Simulation summary

PBE0-D3(BJ)/SMD//B3LYP-D4 run on reaction of HF with Si(OH)₃–OSiH₃ (model compound for SiO₂) that cleaves the Si–O linkage in aqueous solution, 1 further explicit water, etchant at 1 mol/L, associative path (remark: this method missed its lab check; in ωB97M-V/SMD it lies below a neighboring minimum, so is no barrier from that side) finished: TS3 free energy vs. free reactants (Si-O bond rupture, 25 °C) = 38.8 kJ mol⁻¹
ωB97M-V/SMD//B3LYP-D4 run on Si–O bond cleavage in SiF₃-OSiH₃ (a cluster model of SiO₂) by H₃PO₄ together with H₃O⁺ in aqueous solution, 3 further explicit waters, etchant at 1 mol/L, its parts already together, associative path (remark: this method missed its lab check; no saddle was found, so a constrained structure stands in for it) finished: TS3 free energy vs. free reactants (Si-O bond rupture, 25 °C) = 51.5 kJ mol⁻¹
r2SCAN-D4/SMD//B3LYP-D4 run on breaking of the Ga-O bond in [Ga(OH)₃-OSi(OH)₃]⁻ (a model cluster for gallium silicate) by HF in aqueous solution, 3 further explicit waters, etchant at 1 mol/L, a path on which the metal first binds the new group (remark: this method missed its lab check; in ωB97M-V/SMD it lies below a neighboring minimum, so is no barrier from that side; includes the metal's uptake of water; the metal may hold too few waters; forms with a further bridge, which can be much lower, were left out) finished: TS3 free energy vs. free reactants (Ga-O bond rupture, 25 °C) = -2.0 kJ mol⁻¹
r2SCAN-D4/SMD//B3LYP-D4 run on cleavage of the Si–Si bond in the Si cluster model Si(SiH₃)₂(OH)-SiH₃ by aqueous F⁻, 2 further explicit waters, etchant at 1 mol/L, associative path (remark: this method missed its lab check; in ωB97M-V/SMD it lies below a neighboring minimum, so is no barrier from that side) finished: relative Gibbs energy of the third transition state (hydrogen transfer, 25 °C, separated reactants = 0) = 30.9 kJ mol⁻¹
LC-ωPBE-D3(BJ)/SMD//B3LYP-D4 run on breaking of the Si-N bond by HF₂⁻(aq) in SiN_x modeled as the cluster Si(NH₂)F₂-NHSiH₃, 3 further explicit waters, etchant at 1 mol/L, associative path (remark: this method missed its lab check; no saddle was found, so a constrained structure stands in for it) finished: TS3 free energy vs. free reactants (Si-N bond rupture, 25 °C) = 26.7 kJ mol⁻¹
ωB97M-V/C-PCM//B3LYP-D4 run on splitting of Si(OH)₃-H at the Si-H bond by F⁻ under aqueous conditions, 3 further explicit waters, etchant at 1 mol/L, associative path (remark: this method missed its lab check; in ωB97M-V/SMD it lies below a neighboring minimum, so is no barrier from that side) finished: relative Gibbs energy of the third transition state (hydrogen transfer, 25 °C, separated reactants = 0) = 40.2 kJ mol⁻¹
LC-ωPBE-D3(BJ)/SMD//B3LYP-D4 run on the aqueous cleavage of the Nb-N bond of NbO(OH)2-NHNbO(OH)2 (a cluster model of the oxidised surface of a nitride of Nb) by H2O2 (keeping its O-O bond), 3 further explicit waters, etchant at 1 mol/L, a path on which the metal first binds the new group (remark: this method missed its lab check; no saddle was found, so a constrained structure stands in for it; in ωB97M-V/SMD it lies below a neighboring minimum, so is no barrier from that side; includes the metal's uptake of water; the metal may hold too few waters; forms with a further bridge, which can be much lower, were left out) finished: TS3 free energy vs. free reactants (Nb-N bond rupture, 25 °C) = -38.6 kJ mol⁻¹
LC-ωPBE-D3(BJ)/SMD//B3LYP-D4 run on aqueous cleavage of the In-O bond of In(OH)2(H2O)-OZn(OH)(H2O)2 (a cluster model of an oxide of In, Ga, Zn or Sn, such as IGZO or ITO) by HF with H3O⁺, 3 further explicit waters, etchant at 1 mol/L, its parts already together, a path on which the metal first binds the new group (remark: this method missed its lab check; in ωB97M-V/SMD it lies below a neighboring minimum, so is no barrier from that side; includes the metal's uptake of water; the metal may hold too few waters; forms with a further bridge, which can be much lower, were left out) finished: TS3 free energy vs. free reactants (In-O bond rupture, 25 °C) = -65.3 kJ mol⁻¹
r2SCAN-D4/SMD//B3LYP-D4 run on HF₂⁻-mediated Y–O bond scission in the Y₂O₃ model cluster YF₂(H₂O)-OY(OH)₂(H₂O) in water, 3 further explicit waters, etchant at 1 mol/L, a path on which the metal first binds the new group (remark: this method missed its lab check; in ωB97M-V/SMD it lies below a neighboring minimum, so is no barrier from that side; includes the metal's uptake of water; the metal may hold too few waters; forms with a further bridge, which can be much lower, were left out) finished: TS3 free energy vs. free reactants (Y-O bond rupture, 25 °C) = -104.1 kJ mol⁻¹
LC-ωPBE-D3(BJ)/SMD//B3LYP-D4 run on the aqueous cleavage of the Y-O bond of Y(OH)F(H2O)-OY(OH)2(H2O) (a cluster model of Y2O3) by H3PO4, 3 further explicit waters, etchant at 1 mol/L, a path on which the metal first binds the new group (remark: this method missed its lab check; in ωB97M-V/SMD it lies below a neighboring minimum, so is no barrier from that side; includes the metal's uptake of water; the metal may hold too few waters; forms with a further bridge, which can be much lower, were left out) finished: relative Gibbs energy of the third transition state (hydrogen transfer, 25 °C, separated reactants = 0) = -148.2 kJ mol⁻¹
ωB97M-V/C-PCM//B3LYP-D4 run on the aqueous cleavage of the Si-O bond of SiF-O at a corner of the cage Si4O6, whose other corners bear H (a cluster model of SiO2) by HF2⁻, 3 further explicit waters, etchant at 1 mol/L, associative path (remark: this method missed its lab check; in ωB97M-V/SMD it lies below a neighboring minimum, so is no barrier from that side) finished: free energy of the third transition state (Si-O bond breaking with hydrogen transfer) with respect to the isolated reactants at 25 °C = -31.4 kJ mol⁻¹
ωB97M-V/C-PCM//B3LYP-D4 run on the aqueous cleavage of the Ga-P bond of Ga(OH)2(H2O)-PH2 (a cluster model of GaP) by H3PO4, 3 further explicit waters, etchant at 1 mol/L, a path on which the metal first binds the new group (remark: this method missed its lab check; in ωB97M-V/SMD it lies below a neighboring minimum, so is no barrier from that side; includes the metal's uptake of water; the metal may hold too few waters) finished: TS3 free energy vs. free reactants (Ga-P bond rupture, 25 °C) = -34.4 kJ mol⁻¹
LC-ωPBE-D3(BJ)/SMD//B3LYP-D4 run on Si–H bond cleavage in the silicon cluster model SiH(SiH₃)₂-H by OH⁻ in aqueous solution, 3 further explicit waters, etchant at 1 mol/L, associative path (remark: this method missed its lab check; in ωB97M-V/SMD it lies below a neighboring minimum, so is no barrier from that side) finished: relative Gibbs energy of the third transition state (hydrogen transfer, 25 °C, separated reactants = 0) = 63.0 kJ mol⁻¹
ωB97M-V/C-PCM//B3LYP-D4 run on wet-etch step in which aqueous F⁻ breaks the Si-O bond of the SiO₂ cluster model SiF₃-OSi(OH)F₂, 3 further explicit waters, etchant at 1 mol/L, associative path (remark: this method missed its lab check; in ωB97M-V/SMD it lies below a neighboring minimum, so is no barrier from that side) finished: relative Gibbs energy of the third transition state (hydrogen transfer, 25 °C, separated reactants = 0) = -21.1 kJ mol⁻¹
PBE0-D3(BJ)/SMD//B3LYP-D4 run on aqueous cleavage of the Si-H bond of Si(AsH2)(SiH3)(OH)-H (a cluster model of silicon with arsenic) by F⁻, 3 further explicit waters, etchant at 1 mol/L, associative path (remark: this method missed its lab check; in ωB97M-V/SMD it lies below a neighboring minimum, so is no barrier from that side) finished: relative Gibbs energy of the third transition state (hydrogen transfer, 25 °C, separated reactants = 0) = 54.3 kJ mol⁻¹
ωB97M-V/C-PCM//B3LYP-D4 run on Si–H bond-breaking reaction of SiH(GeH₃)₂–H, a cluster model for SiGe, with OH⁻(aq), 3 further explicit waters, etchant at 1 mol/L, associative path (remark: this method missed its lab check; in ωB97M-V/SMD it lies below a neighboring minimum, so is no barrier from that side) finished: relative Gibbs energy of the third transition state (hydrogen transfer, 25 °C, separated reactants = 0) = 57.3 kJ mol⁻¹
PBE0-D3(BJ)/SMD//B3LYP-D4 run on the aqueous cleavage of the Si-O bond of SiF3-OGe(OH)3 (a cluster model of SiGe's oxide) by acid hydrolysis with H3O⁺, 3 further explicit waters, etchant at 1 mol/L, associative path (remark: this method missed its lab check; in ωB97M-V/SMD it lies below a neighboring minimum, so is no barrier from that side; probably too high, as the hydronium must stay beside the bond) finished: relative Gibbs energy of the third transition state (hydrogen transfer, 25 °C, separated reactants = 0) = 46.5 kJ mol⁻¹
LC-ωPBE-D3(BJ)/SMD//B3LYP-D4 run on the aqueous cleavage of the Si-N bond of SiH2(NH2)-NHSiH3 (a cluster model of hydrogen-rich nitride or polysilazane) by HF, 3 further explicit waters, etchant at 1 mol/L, associative path (remark: this method missed its lab check; in ωB97M-V/SMD it lies below a neighboring minimum, so is no barrier from that side) finished: TS3 free energy vs. free reactants (Si-N bond rupture, 25 °C) = -45.9 kJ mol⁻¹
ωB97M-V/C-PCM//B3LYP-D4 run on aqueous cleavage of the Si-H bond of SiH(SiH3)2-H (a cluster model of silicon) by OH⁻ with N(CH3)4⁺, 3 further explicit waters, etchant at 1 mol/L, its parts already together, associative path (remark: this method missed its lab check; in ωB97M-V/SMD it lies below a neighboring minimum, so is no barrier from that side) finished: relative Gibbs energy of the third transition state (hydrogen transfer, 25 °C, separated reactants = 0) = 43.9 kJ mol⁻¹
LC-ωPBE-D3(BJ)/SMD//B3LYP-D4 run on neutral Si–N hydrolysis of Si(NH₂)₃-NHSi(OH)₃ (Si3N4 cluster model) in water, 3 further explicit waters, in pure water, associative path (remark: this method missed its lab check; in ωB97M-V/SMD it lies below a neighboring minimum, so is no barrier from that side) finished: relative Gibbs energy of the third transition state (hydrogen transfer, 25 °C, separated reactants = 0) = 7.3 kJ mol⁻¹, Gibbs free energy of the fourth transition state (H transfer) relative to the separated reactants at 25 °C = 3.9 kJ mol⁻¹
ωB97M-V/SMD//B3LYP-D4 run on cleavage by F⁻ in water of the Si–N bond of a corner Si(NH₂)-NH unit in the silicon nitride cage cluster Si₄(NH)₆ with its remaining corners capped by H, 3 further explicit waters, etchant at 1 mol/L, associative path (remark: this method missed its lab check; in ωB97M-V/SMD it lies below a neighboring minimum, so is no barrier from that side) finished: TS3 free energy vs. free reactants (Si-N bond rupture, 25 °C) = 39.8 kJ mol⁻¹
LC-ωPBE-D3(BJ)/SMD//B3LYP-D4 run on neutral Si–N hydrolysis of Si(NH₂)₃-NHSiH₃ (Si3N4 cluster model) in water, 3 further explicit waters, in pure water, associative path (remark: this method missed its lab check; in ωB97M-V/SMD it lies below a neighboring minimum, so is no barrier from that side) finished: relative Gibbs energy of the third transition state (hydrogen transfer, 25 °C, separated reactants = 0) = 23.9 kJ mol⁻¹
r2SCAN-D4/SMD//B3LYP-D4 run on aqueous cleavage of the Si-Si bond of SiH(OH)-SiH2 in the ring SiH(OH)(SiH2)4 (a cluster model of amorphous silicon) by HF, 3 further explicit waters, etchant at 1 mol/L, associative path (remark: this method missed its lab check; in ωB97M-V/SMD it lies below a neighboring minimum, so is no barrier from that side) finished: relative Gibbs energy of the third transition state (hydrogen transfer, 25 °C, separated reactants = 0) = 40.5 kJ mol⁻¹
ωB97M-V/SMD//B3LYP-D4 run on aqueous-phase Si–O bond scission by HF in the Si model cluster SiH₂(SiH₃)-OH, 3 further explicit waters, etchant at 1 mol/L, associative path (remark: this method missed its lab check; no saddle was found, so a constrained structure stands in for it) finished: TS3 free energy vs. free reactants (Si-O bond rupture, 25 °C) = 13.3 kJ mol⁻¹